AgLuS2 in R3m by r2SCAN+rVV10 => formation energy -1.5 eV/atom
NdYSbTe3 in Pmm2 by r²SCAN => formation energy -1.4 eV/atom
InTeCl (indium telluride chloride) in C2/m by optB86b-vdW => formation energy -0.7 eV/atom
LaRhH3 in P2_1/m by r²SCAN => formation energy -0.7 eV/atom